Relaxed structures from a DFT study of Mn on Au's site at the 1/2⟨110⟩ edge dislocation in Au (Fm-3m)

They can include metastable forms and reference structures, such as a clean host or a free molecule. Learned potentials proposed many of the starting structures, and made any amorphous part.

The defect in the dipole's cell (Au743Mn, net moment 4.1 μB), relaxed in PBEsol with the first 498 atoms held:
744
Lattice="45.2454 0 0 0.075 28.1256 2.5003 0 0 10.0012" pbc="T T T"
Au 8.725 1.284 0.74
Au 23.876 1.319 0.722
Au 11.742 1.388 0.701
Au 14.77 1.437 0.68
Au 17.816 1.442 0.676
Au 20.855 1.407 0.688
Au 36.059 7.801 0.727
Au 30.279 7.947 0.721
Au 33.164 7.853 0.723
Au 5.265 8.04 0.729
Au 27.429 8.082 0.746
Au 32.926 0.916 0.844
Au 2.692 1.002 0.824
Au 29.917 1.037 0.81
Au 5.706 1.143 0.784
Au 26.898 1.184 0.766
Au 8.085 8.195 0.786
Au 24.631 8.24 0.828
Au 35.927 0.839 0.863
Au 38.932 0.809 0.869
Au 41.935 0.827 0.868
Au 44.934 0.892 0.854
Au 10.857 8.327 0.906
Au 21.872 8.342 0.965
Au 19.122 8.338 1.106
Au 13.607 8.359 1.054
Au 16.362 8.323 1.15
Au 13.216 3.692 1.431
Au 16.287 3.703 1.404
Au 19.368 3.695 1.414
Au 7.133 3.493 1.539
Au 25.469 3.533 1.517
Au 10.166 3.622 1.484
Au 22.427 3.647 1.46
Au 37.453 3.122 1.637
Au 40.42 3.116 1.639
Au 1.121 3.234 1.616
Au 34.482 3.171 1.627
Au 43.388 3.154 1.634
Au 31.498 3.261 1.604
Au 4.117 3.352 1.584
Au 28.494 3.389 1.567
Au 31.834 10.263 1.575
Au 29.002 10.393 1.602
Au 26.188 10.561 1.65
Au 9.333 10.673 1.691
Au 23.378 10.706 1.72
Au 29.161 17.584 1.653
Au 26.344 17.747 1.695
Au 12.082 17.915 1.736
Au 14.941 17.947 1.742
Au 17.8 17.95 1.741
Au 20.657 17.926 1.733
Au 23.508 17.863 1.718
Au 12.148 10.764 1.77
Au 14.959 10.774 1.836
Au 17.758 10.766 1.849
Au 20.563 10.766 1.799
Au 14.734 5.961 2.128
Au 17.836 5.956 2.11
Au 11.62 5.932 2.216
Au 20.948 5.943 2.174
Au 27.104 5.74 2.337
Au 8.536 5.837 2.303
Au 24.056 5.868 2.272
Au 38.944 5.437 2.425
Au 33.065 5.519 2.405
Au 36.009 5.46 2.419
Au 41.877 5.451 2.424
Au 44.818 5.5 2.414
Au 2.53 5.586 2.391
Au 30.101 5.614 2.378
Au 5.511 5.705 2.356
Au 30.476 12.711 2.441
Au 22.379 27.209 2.439
Au 13.37 27.258 2.431
Au 16.373 27.289 2.425
Au 19.377 27.273 2.427
Au 27.656 12.873 2.475
Au 24.837 13.035 2.514
Au 10.707 13.117 2.546
Au 30.725 19.9 2.486
Au 28.402 26.956 2.511
Au 7.366 27.061 2.485
Au 25.385 27.099 2.469
Au 10.372 27.181 2.451
Au 22.01 13.134 2.558
Au 13.537 13.169 2.586
Au 16.361 13.175 2.608
Au 19.182 13.169 2.596
Au 27.915 20.058 2.553
Au 10.581 20.245 2.574
Au 25.055 20.183 2.568
Au 13.479 20.298 2.568
Au 16.376 20.317 2.565
Au 19.271 20.307 2.564
Au 22.166 20.265 2.566
Au 34.444 26.711 2.595
Au 31.423 26.814 2.557
Au 10.233 1.343 3.22
Au 25.387 1.255 3.243
Au 13.253 1.419 3.188
Au 16.292 1.444 3.176
Au 19.338 1.43 3.18
Au 22.366 1.37 3.203
Au 34.611 7.822 3.225
Au 31.719 7.895 3.221
Au 28.848 8.009 3.228
Au 6.682 8.115 3.25
Au 1.189 0.941 3.341
Au 31.423 0.972 3.329
Au 4.198 1.07 3.305
Au 28.408 1.109 3.289
Au 7.216 1.216 3.263
Au 26.023 8.162 3.279
Au 9.475 8.27 3.34
Au 29.1 15.185 3.305
Au 26.282 15.355 3.34
Au 37.429 0.818 3.367
Au 40.434 0.812 3.369
Au 34.427 0.872 3.356
Au 43.435 0.854 3.363
Au 23.248 8.304 3.393
Au 12.109 15.536 3.394
Au 20.619 15.545 3.396
Au 23.454 15.48 3.37
Au 14.947 15.566 3.411
Au 17.783 15.567 3.412
Au 9.021 22.534 3.402
Au 26.699 22.46 3.42
Au 11.973 22.612 3.381
Au 20.78 22.63 3.375
Au 23.728 22.563 3.391
Au 14.911 22.654 3.371
Au 17.844 22.66 3.369
Au 12.233 8.358 3.48
Au 20.498 8.352 3.541
Au 29.707 22.328 3.465
Au 14.983 8.34 3.616
Au 17.743 8.322 3.647
Au 14.748 3.701 3.913
Au 17.829 3.701 3.905
Au 20.9 3.68 3.934
Au 26.984 3.461 4.044
Au 8.648 3.562 4.013
Au 23.95 3.597 3.988
Au 11.689 3.666 3.956
Au 35.969 3.141 4.133
Au 38.937 3.113 4.139
Au 41.903 3.13 4.138
Au 32.992 3.211 4.118
Au 44.876 3.189 4.128
Au 2.616 3.289 4.102
Au 29.999 3.321 4.088
Au 5.622 3.421 4.063
Au 33.257 10.219 4.068
Au 30.415 10.321 4.086
Au 27.593 10.475 4.123
Au 30.565 17.499 4.123
Au 7.929 10.596 4.157
Au 24.784 10.642 4.183
Au 10.74 10.73 4.23
Au 27.755 17.67 4.177
Au 24.928 17.812 4.209
Au 10.655 17.883 4.233
Au 13.511 17.936 4.24
Au 19.228 17.942 4.238
Au 22.084 17.901 4.227
Au 16.371 17.952 4.243
Au 28.315 24.678 4.233
Au 7.445 24.777 4.207
Au 25.305 24.813 4.193
Au 10.434 24.886 4.177
Au 22.317 24.912 4.167
Au 13.409 24.956 4.161
Au 16.376 24.985 4.156
Au 19.343 24.97 4.157
Au 21.971 10.748 4.261
Au 13.555 10.776 4.307
Au 19.159 10.769 4.331
Au 31.345 24.536 4.287
Au 16.359 10.767 4.351
Au 16.286 5.958 4.608
Au 19.389 5.955 4.633
Au 22.508 5.913 4.725
Au 13.179 5.955 4.667
Au 7.017 5.772 4.833
Au 25.588 5.808 4.809
Au 10.07 5.893 4.764
Au 37.477 5.444 4.924
Au 40.41 5.44 4.926
Au 1.049 5.539 4.904
Au 34.539 5.485 4.914
Au 43.346 5.471 4.921
Au 4.016 5.642 4.875
Au 31.586 5.562 4.893
Au 28.608 5.674 4.86
Au 31.89 12.647 4.927
Au 11.871 27.226 4.939
Au 20.878 27.247 4.931
Au 14.871 27.28 4.927
Au 17.875 27.287 4.926
Au 29.065 12.788 4.957
Au 26.247 12.959 4.994
Au 9.293 13.065 5.025
Au 23.424 13.094 5.036
Au 29.327 19.981 5.028
Au 29.913 26.883 5.034
Au 5.859 26.99 5.006
Au 26.892 27.03 4.989
Au 8.871 27.126 4.967
Au 23.88 27.16 4.952
Au 12.122 13.151 5.067
Au 14.95 13.175 5.101
Au 17.771 13.173 5.106
Au 20.595 13.158 5.079
Au 26.49 20.126 5.065
Au 23.612 20.23 5.068
Au 12.03 20.277 5.071
Au 14.928 20.312 5.066
Au 17.823 20.316 5.064
Au 20.719 20.291 5.065
Au 35.959 26.681 5.108
Au 32.934 26.756 5.078
Au 8.725 1.284 5.741
Au 23.876 1.319 5.722
Au 11.742 1.388 5.702
Au 14.77 1.437 5.68
Au 17.816 1.442 5.676
Au 20.855 1.407 5.689
Au 36.059 7.801 5.728
Au 30.279 7.947 5.722
Au 33.164 7.853 5.723
Au 5.265 8.04 5.729
Au 27.429 8.082 5.746
Au 32.926 0.916 5.845
Au 2.692 1.002 5.825
Au 29.917 1.037 5.81
Au 5.706 1.143 5.785
Au 26.898 1.184 5.767
Au 8.085 8.195 5.787
Au 24.631 8.24 5.829
Au 30.51 15.104 5.785
Au 27.692 15.272 5.823
Au 35.927 0.839 5.863
Au 38.932 0.809 5.869
Au 41.935 0.827 5.868
Au 44.934 0.892 5.855
Au 10.857 8.327 5.907
Au 24.869 15.425 5.856
Au 10.69 15.503 5.884
Au 22.037 15.52 5.884
Au 13.528 15.556 5.904
Au 16.365 15.569 5.914
Au 19.2 15.56 5.907
Au 28.197 22.396 5.94
Au 25.21 22.516 5.904
Au 10.499 22.578 5.89
Au 13.443 22.638 5.875
Au 19.311 22.649 5.871
Au 22.252 22.601 5.881
Au 16.378 22.661 5.87
Au 21.872 8.342 5.966
Au 31.232 22.263 5.999
Au 19.122 8.338 6.106
Au 13.607 8.359 6.054
Au 16.362 8.323 6.15
Au 13.216 3.692 6.431
Au 16.287 3.703 6.404
Au 19.368 3.695 6.415
Au 7.133 3.493 6.54
Au 25.469 3.533 6.517
Au 10.166 3.622 6.485
Au 22.427 3.648 6.46
Au 37.453 3.122 6.637
Au 40.42 3.116 6.64
Au 1.121 3.234 6.617
Au 34.482 3.171 6.628
Au 43.388 3.154 6.635
Au 31.498 3.261 6.605
Au 4.117 3.352 6.585
Au 28.494 3.389 6.568
Au 31.834 10.263 6.576
Au 29.002 10.393 6.602
Au 26.188 10.561 6.65
Au 9.333 10.673 6.692
Au 23.378 10.706 6.721
Au 29.161 17.584 6.653
Au 26.344 17.747 6.696
Au 12.082 17.915 6.737
Au 14.941 17.947 6.742
Au 17.8 17.95 6.742
Au 20.657 17.926 6.733
Au 23.508 17.863 6.719
Au 26.807 24.749 6.711
Au 8.942 24.836 6.69
Au 11.923 24.926 6.667
Au 20.829 24.947 6.661
Au 23.809 24.867 6.678
Au 14.893 24.976 6.658
Au 17.859 24.983 6.656
Au 12.148 10.764 6.77
Au 14.959 10.774 6.837
Au 17.758 10.766 6.85
Au 20.563 10.766 6.8
Au 32.866 24.478 6.816
Au 29.828 24.605 6.759
Au 14.734 5.961 7.129
Au 17.836 5.956 7.11
Au 11.62 5.933 7.217
Au 20.948 5.943 7.175
Au 27.104 5.74 7.338
Au 8.536 5.837 7.304
Au 24.056 5.868 7.272
Au 38.944 5.437 7.426
Au 33.065 5.519 7.405
Au 36.009 5.46 7.42
Au 41.877 5.451 7.425
Au 44.818 5.5 7.414
Au 2.53 5.586 7.392
Au 30.101 5.614 7.378
Au 5.511 5.705 7.356
Au 30.476 12.711 7.442
Au 22.379 27.209 7.44
Au 13.37 27.258 7.432
Au 16.373 27.289 7.426
Au 19.377 27.273 7.427
Au 27.656 12.873 7.475
Au 24.837 13.035 7.515
Au 10.707 13.117 7.547
Au 30.725 19.9 7.486
Au 28.402 26.956 7.511
Au 7.366 27.061 7.486
Au 25.385 27.099 7.47
Au 10.372 27.181 7.452
Au 22.01 13.134 7.559
Au 13.537 13.169 7.587
Au 16.361 13.175 7.608
Au 19.182 13.169 7.597
Au 27.915 20.058 7.553
Au 10.581 20.245 7.575
Au 25.055 20.183 7.569
Au 13.479 20.298 7.568
Au 16.376 20.317 7.565
Au 19.271 20.307 7.565
Au 22.166 20.265 7.567
Au 34.444 26.711 7.596
Au 31.423 26.814 7.557
Au 10.233 1.343 8.22
Au 25.387 1.255 8.244
Au 13.253 1.419 8.188
Au 16.292 1.444 8.177
Au 19.338 1.43 8.18
Au 22.366 1.37 8.203
Au 34.611 7.822 8.226
Au 31.719 7.895 8.221
Au 28.848 8.009 8.229
Au 1.189 0.941 8.341
Au 31.423 0.972 8.329
Au 4.198 1.07 8.306
Au 28.408 1.109 8.289
Au 7.216 1.216 8.263
Au 6.682 8.115 8.25
Au 26.023 8.162 8.279
Au 9.475 8.27 8.34
Au 29.1 15.185 8.305
Au 26.282 15.355 8.34
Au 37.429 0.818 8.367
Au 40.434 0.812 8.37
Au 34.427 0.872 8.356
Au 43.435 0.854 8.364
Au 23.248 8.304 8.393
Au 12.109 15.536 8.395
Au 20.619 15.545 8.397
Au 23.454 15.48 8.37
Au 14.947 15.566 8.411
Au 17.783 15.567 8.413
Au 9.021 22.534 8.402
Au 26.699 22.46 8.421
Au 11.973 22.612 8.381
Au 20.78 22.63 8.375
Au 23.728 22.563 8.391
Au 14.911 22.654 8.372
Au 17.844 22.66 8.37
Au 12.233 8.358 8.481
Au 20.498 8.352 8.541
Au 29.707 22.328 8.466
Au 14.983 8.34 8.616
Au 17.743 8.322 8.647
Au 14.749 3.701 8.913
Au 17.829 3.701 8.905
Au 20.9 3.68 8.934
Au 26.984 3.461 9.044
Au 8.648 3.562 9.013
Au 23.95 3.597 8.989
Au 11.689 3.666 8.957
Au 35.969 3.141 9.134
Au 38.937 3.113 9.139
Au 41.903 3.13 9.139
Au 32.992 3.211 9.118
Au 44.876 3.189 9.128
Au 2.616 3.289 9.102
Au 29.999 3.321 9.088
Au 5.622 3.421 9.064
Au 33.257 10.219 9.068
Au 30.415 10.321 9.087
Au 27.593 10.475 9.123
Au 30.565 17.499 9.123
Au 7.928 10.596 9.157
Au 24.784 10.642 9.183
Au 10.74 10.73 9.23
Au 27.755 17.67 9.177
Au 24.928 17.812 9.209
Au 10.655 17.883 9.233
Au 13.511 17.936 9.24
Au 19.228 17.942 9.238
Au 22.084 17.901 9.227
Au 16.371 17.952 9.243
Au 28.315 24.678 9.234
Au 7.445 24.777 9.207
Au 25.305 24.813 9.193
Au 10.434 24.886 9.177
Au 22.317 24.912 9.168
Au 13.409 24.956 9.161
Au 16.376 24.985 9.156
Au 19.343 24.97 9.158
Au 21.971 10.748 9.261
Au 13.555 10.776 9.308
Au 19.159 10.769 9.332
Au 31.345 24.536 9.287
Au 16.359 10.767 9.352
Au 16.286 5.958 9.609
Au 19.389 5.955 9.633
Au 22.508 5.913 9.726
Au 13.179 5.955 9.667
Au 7.017 5.772 9.833
Au 25.588 5.808 9.81
Au 10.07 5.893 9.765
Au 37.477 5.444 9.924
Au 40.41 5.44 9.926
Au 1.049 5.539 9.905
Au 34.539 5.485 9.914
Au 43.346 5.471 9.921
Au 4.016 5.642 9.875
Au 31.586 5.562 9.893
Au 28.608 5.674 9.86
Au 31.89 12.647 9.928
Au 11.871 27.226 9.94
Au 20.878 27.247 9.932
Au 14.871 27.28 9.928
Au 17.875 27.287 9.926
Au 29.065 12.788 9.958
Au 26.247 12.959 9.995
Au 9.293 13.065 10.026
Au 23.424 13.094 10.037
Au 29.327 19.981 10.028
Au 29.913 26.883 10.034
Au 5.859 26.99 10.006
Au 26.892 27.03 9.989
Au 8.871 27.126 9.967
Au 23.88 27.16 9.953
Au 12.122 13.151 10.068
Au 14.95 13.175 10.101
Au 17.771 13.173 10.107
Au 20.595 13.158 10.08
Au 26.49 20.126 10.065
Au 23.612 20.23 10.069
Au 12.03 20.277 10.071
Au 14.928 20.312 10.066
Au 17.823 20.316 10.065
Au 20.719 20.291 10.066
Au 35.959 26.681 10.109
Au 32.934 26.756 10.078
Au 30.51 15.104 10.786
Au 27.692 15.272 10.824
Au 24.869 15.425 10.856
Au 10.69 15.503 10.884
Au 22.037 15.52 10.884
Au 13.528 15.556 10.905
Au 16.365 15.569 10.915
Au 19.2 15.56 10.907
Au 28.197 22.396 10.941
Au 25.21 22.516 10.904
Au 10.499 22.578 10.89
Au 13.443 22.638 10.875
Au 19.311 22.649 10.872
Au 22.252 22.601 10.882
Au 16.378 22.661 10.87
Au 31.232 22.263 10.999
Au 26.807 24.749 11.712
Au 8.942 24.836 11.691
Au 11.923 24.926 11.668
Au 20.829 24.947 11.661
Au 23.809 24.867 11.679
Au 14.893 24.976 11.658
Au 17.859 24.983 11.656
Au 32.866 24.478 11.817
Au 29.828 24.605 11.759
Au 38.956 7.782 0.73
Au 41.852 7.795 0.729
Au 44.748 7.838 0.725
Au 2.395 7.918 0.72
Au 0.863 10.241 1.568
Au 34.684 10.187 1.561
Au 37.54 10.153 1.552
Au 40.4 10.153 1.551
Au 43.256 10.179 1.558
Au 3.704 10.35 1.588
Au 6.523 10.511 1.627
Au 0.729 17.389 1.583
Au 31.97 17.425 1.588
Au 3.575 17.543 1.657
Au 6.395 17.71 1.704
Au 9.231 17.838 1.727
Au 39.001 19.772 2.143
Au 41.758 19.707 2.217
Au 36.243 19.753 2.214
Au 44.495 19.709 2.35
Au 36.145 12.547 2.39
Au 38.981 12.531 2.377
Au 41.817 12.55 2.384
Au 33.308 12.6 2.413
Au 44.65 12.592 2.404
Au 2.24 12.673 2.432
Au 33.493 19.775 2.36
Au 5.063 12.826 2.466
Au 7.881 12.995 2.504
Au 2.016 19.858 2.491
Au 4.35 26.916 2.528
Au 4.827 20.018 2.562
Au 7.689 20.152 2.58
Au 37.48 26.662 2.616
Au 40.528 26.654 2.62
Au 43.559 26.689 2.606
Au 1.329 26.779 2.57
Au 37.508 7.787 3.229
Au 40.404 7.785 3.229
Au 43.3 7.811 3.227
Au 0.95 7.872 3.222
Au 3.835 7.974 3.221
Au 37.577 14.929 3.189
Au 40.393 14.92 3.19
Au 34.751 14.953 3.222
Au 43.221 14.972 3.194
Au 0.811 15 3.264
Au 31.922 15.035 3.265
Au 3.629 15.143 3.305
Au 6.447 15.314 3.342
Au 9.273 15.454 3.372
Au 6.046 22.422 3.434
Au 32.773 22.209 3.542
Au 3.032 22.287 3.481
Au 35.893 22.149 3.642
Au 42.101 22.127 3.648
Au 45.208 22.17 3.558
Au 39.003 22.139 3.689
Au 38.999 17.334 3.934
Au 41.808 17.329 3.936
Au 36.195 17.332 3.976
Au 44.59 17.347 4.02
Au 33.38 17.371 4.049
Au 38.969 10.148 4.051
Au 36.112 10.166 4.056
Au 41.828 10.16 4.053
Au 44.683 10.202 4.061
Au 2.287 10.286 4.076
Au 5.116 10.427 4.105
Au 2.166 17.459 4.117
Au 4.98 17.628 4.185
Au 7.807 17.78 4.218
Au 4.432 24.636 4.249
Au 34.393 24.435 4.345
Au 1.402 24.501 4.301
Au 37.461 24.399 4.386
Au 40.544 24.392 4.392
Au 43.605 24.409 4.358
Au 37.618 19.771 4.663
Au 40.38 19.763 4.665
Au 43.134 19.74 4.79
Au 34.867 19.751 4.786
Au 37.563 12.537 4.882
Au 40.399 12.532 4.88
Au 0.823 12.617 4.92
Au 34.726 12.568 4.901
Au 43.234 12.558 4.893
Au 3.652 12.745 4.949
Au 0.636 19.788 4.932
Au 32.113 19.826 4.929
Au 6.471 12.912 4.984
Au 3.42 19.939 5.035
Au 2.84 26.845 5.049
Au 6.254 20.089 5.076
Au 9.133 20.203 5.078
Au 39.004 26.653 5.12
Au 42.047 26.667 5.115
Au 45.067 26.728 5.089
Au 38.955 7.782 5.73
Au 41.851 7.793 5.729
Au 44.748 7.836 5.725
Au 2.396 7.917 5.721
Au 36.166 14.937 5.703
Au 38.988 14.927 5.686
Au 41.811 14.934 5.689
Au 33.337 14.985 5.744
Au 44.636 14.966 5.732
Au 2.218 15.068 5.786
Au 5.037 15.228 5.825
Au 7.858 15.39 5.859
Au 7.537 22.482 5.917
Au 1.507 22.226 6.013
Au 4.546 22.356 5.956
Au 43.657 22.147 6.113
Au 34.331 22.172 6.094
Au 37.448 22.143 6.176
Au 40.553 22.134 6.185
Au 40.396 17.327 6.448
Au 34.789 17.342 6.511
Au 37.601 17.333 6.451
Au 43.199 17.325 6.507
Au 40.399 10.149 6.552
Au 0.865 10.235 6.569
Au 34.684 10.187 6.562
Au 37.541 10.154 6.553
Au 43.257 10.171 6.558
Au 3.704 10.351 6.588
Au 6.523 10.511 6.628
Au 0.765 17.391 6.59
Au 31.973 17.425 6.588
Au 3.573 17.541 6.658
Au 6.392 17.709 6.704
Au 9.228 17.838 6.727
Au 5.941 24.709 6.727
Au 45.129 24.45 6.83
Au 2.917 24.565 6.774
Au 35.923 24.411 6.87
Au 39.003 24.395 6.893
Au 42.077 24.398 6.881
Au 39.001 19.776 7.143
Au 41.76 19.738 7.221
Au 36.243 19.755 7.216
Au 36.145 12.548 7.39
Au 38.981 12.532 7.38
Au 41.815 12.539 7.385
Au 33.308 12.6 7.414
Au 44.653 12.578 7.407
Au 2.239 12.674 7.435
Au 44.504 19.742 7.369
Au 33.492 19.775 7.36
Au 5.062 12.826 7.466
Au 7.881 12.995 7.505
Au 2.024 19.86 7.489
Au 4.349 26.915 7.527
Au 4.83 20.019 7.564
Au 7.69 20.152 7.58
Au 37.48 26.661 7.616
Au 40.527 26.655 7.621
Au 43.559 26.69 7.607
Au 1.331 26.781 7.571
Au 37.508 7.787 8.229
Au 40.404 7.784 8.231
Au 43.3 7.81 8.229
Au 0.95 7.872 8.224
Au 3.836 7.973 8.221
Au 37.579 14.93 8.191
Au 40.401 14.927 8.187
Au 43.223 14.933 8.208
Au 34.753 14.954 8.223
Au 0.803 15.008 8.264
Au 31.922 15.035 8.266
Au 3.628 15.143 8.306
Au 6.446 15.313 8.343
Au 9.272 15.454 8.372
Au 6.047 22.422 8.435
Au 32.774 22.209 8.542
Au 3.033 22.288 8.481
Au 35.892 22.15 8.643
Au 45.211 22.182 8.558
Au 38.999 22.142 8.69
Au 42.106 22.127 8.66
Au 36.197 17.332 8.975
Au 39.003 17.334 8.95
Au 41.81 17.316 9.001
Au 38.969 10.146 9.051
Au 36.112 10.166 9.057
Au 41.829 10.162 9.055
Au 44.684 10.203 9.064
Au 2.287 10.285 9.077
Au 5.115 10.427 9.106
Au 44.593 17.345 9.083
Au 33.38 17.371 9.05
Au 2.17 17.46 9.133
Au 4.982 17.628 9.184
Au 7.808 17.78 9.219
Au 4.432 24.637 9.249
Au 34.392 24.435 9.346
Au 1.403 24.502 9.303
Au 37.46 24.4 9.387
Au 40.544 24.392 9.392
Au 43.603 24.41 9.361
Au 37.62 19.77 9.664
Au 40.38 19.777 9.66
Au 43.135 19.699 9.809
Au 34.867 19.751 9.787
Au 37.565 12.537 9.883
Au 40.399 12.536 9.88
Au 0.823 12.624 9.921
Au 34.727 12.568 9.902
Au 43.234 12.567 9.899
Au 3.651 12.745 9.95
Au 0.644 19.802 9.928
Au 32.113 19.826 9.929
Au 6.471 12.913 9.985
Au 3.421 19.941 10.037
Au 6.256 20.09 10.077
Au 9.133 20.203 10.079
Au 39.004 26.653 10.121
Au 42.046 26.667 10.117
Au 45.067 26.727 10.091
Au 2.84 26.845 10.05
Au 36.169 14.937 10.704
Au 38.995 14.929 10.684
Au 33.338 14.985 10.744
Au 41.825 14.962 10.705
Au 44.623 15.004 10.746
Au 2.214 15.069 10.785
Au 5.035 15.229 10.826
Au 7.857 15.39 10.859
Au 7.537 22.482 10.918
Au 1.509 22.231 11.019
Au 4.546 22.358 10.956
Au 43.66 22.132 11.112
Au 34.33 22.172 11.095
Au 37.449 22.142 11.178
Au 40.552 22.133 11.188
Au 40.431 17.325 11.449
Au 34.785 17.341 11.511
Au 37.597 17.331 11.451
Mn 43.196 17.333 11.51
Au 5.941 24.709 11.727
Au 45.125 24.443 11.833
Au 2.921 24.568 11.776
Au 35.924 24.411 11.871
Au 39.001 24.396 11.894
Au 42.079 24.394 11.879
